DFT results

r²SCAN gives Mo3N (P6_322) a volume of 13.1 Å3/atom. r2SCAN+D3(BJ) predicts that Sr2CdI6 (P-31m) has a m_h* (harmonic average over directions) of 0.802 m0 and a maximum zone-centre vibrational frequency of the computational cell of 140.8 cm⁻¹.